{"formula": "amorphous SiO₂ with 1.4 × 10¹⁴ free OH groups/cm²", "case": "etch step (*O)3Si(OH) + HF(g) + HF(g) → (*O)2SiF(OH) + *OH + HF(g) (HF breaking the Si-O back bond, with a second HF as the proton's relay), scission of the 1.66 Å bond at the Si with starting Si-O bonds of 1.62, 1.64, 1.64 and 1.66 Å, in-plane cell area 1.45 nm²", "xc": "r2SCAN+rVV10", "remark": "one patch of a glass that a learned potential made; one site of one small amorphous model; other bonds change too; the surface is metastable, as it has a lower form", "Si-F distance at the transition state (a bond that the reaction forms) [Å]": 1.91, "F-H distance at the transition state (a bond that the reaction forms) [Å]": 1.17, "O-H distance at the transition state (a bond that the reaction forms) [Å]": 1.19, "F-H distance at the transition state (a bond that the reaction breaks, shorter of two) [Å]": 1.12, "F-H distance at the transition state (a bond that the reaction breaks, longer of two) [Å]": 1.16, "Si-O distance at the transition state (a bond that the reaction breaks) [Å]": 1.89}